* Al4 Ca1 Ge2 Hg1 (R-3m, #166): DFT (PBEsol) computed energy band gap 0.00 eV
* Cu2ZnGeTe4 (I-4), +1.5% uniaxial strain along [001], other dimensions held: PBEsol+D3(BJ)+U strain energy E_s 1.361 meV/atom, longitudinal stress in uniaxial tension (+) or compression (−) 1.187 GPa